Simulation summary

[HSE06 ΔSCF on r2SCAN+rVV10 geometries] dried amorphous SiO2 substrate with exposed, strained silicon sites and 1.4 × 10¹⁴ free OH groups per cm², C atom (in C6H10; bonded to 2 H and 2 C; one of 2 alike) of reacted 3-hexyne (inserted into a surface Si-O bond), surface coverage 0.69 nm⁻² (remark: its lab check passed, but had no case like this; one small patch, and a learned potential made the glass; the surface is metastable, as it has a lower form; other products may be lower): EB(C 1s) (adsorbate-free surface E_vac = 0, calibrated to one experimental line) = 290.65 eV